Calculated properties

r2SCAN+U predicts that CaCoAs2O7 in P21/c has a d$_{NN}$(As–O) of 1.67 Å, a d$_{NN}$(Co–O) of 2.01 Å and a d$_{NN}$(Ca–O) of 2.35 Å.
DFT (r2SCAN) predicts that ScAgGe in Pnma has a d$_{NN}$(Ag–Ge) of 2.60 Å and a d$_{NN}$(Sc–Ge) of 2.79 Å.
DFT (r2SCAN) gives Y$_{4}$FeSb in C2/c a d$_{NN}$(Y–Fe) of 2.87 Å and a d$_{NN}$(Y–Sb) of 3.20 Å.
DFT (r2SCAN) predicts that SrMgAu$_{4}$Sn$_{2}$ in R-3m has a d$_{NN}$(Au–Sn) of 2.78 Å, a d$_{NN}$(Mg–Au) of 2.78 Å and a d$_{NN}$(Sr–Au) of 3.31 Å.